First-principles data

Within hybrid DFT (HSE06), a neutral vacant tellurium site (site 4 of 7) in trigonal ordered ZnSe0.125Te0.875 in P3m1, no. 156 (48-atom host supercell, chemical potentials taken from the elemental phases) (remark: doubtful: it includes the strain energy of another functional's geometry) is found to have a defect formation energy of 3.4 eV. Within DFT (PBEsol), tetragonal Mg2Pd9Ta in P4/mmm, no. 123 is found to have a cell volume per atom of 15 A^3/atom. Within DFT (r2SCAN), AgZn2AlTe4 in I-42m is found to have an a-axis length of 6.232 Å and a cell parameter along the c axis of 12.19 Å. Within OFR2, a neutral vacant gallium site (site 3 of 3) in tetragonal Ga4Pd3PtSr2 in P-4m2, no. 115 (supercell size: 30 atoms) is found to have a density of states N(E) averaged over approximately E_F ± 0.4 eV of 0.462 states/eV per atom. Within PET-OMat-S (machine-learned potential), tetragonal AsCuHfSi in P4/nmm, no. 129 is found to have a cell volume per atom of 16 A^3/atom. Within DFT (PBEsol), lithium replacing silver (site 3 of 5) in trigonal Ag5PdSn2 in P3m1, no. 156 (5% Li substitution) (remark: doubtful: differences from other cells or methods may come from unequal k-meshes, smearings or other settings) is found to have a density of states N(E) averaged over approximately E_F ± 0.4 eV of 0.335 states/eV per atom. Within DFT (r2SCAN), rhombohedral GaY4Zn3 in R-3m, no. 166 is found to have an a-axis length of 5.041 Å and a cell parameter along the c axis of 24.74 Å. Within DFT (PBEsol), the (001) facet of B31 NiSi (5.5 Å thick layer) is found to have a γ_surf of 2.1 J/m^2.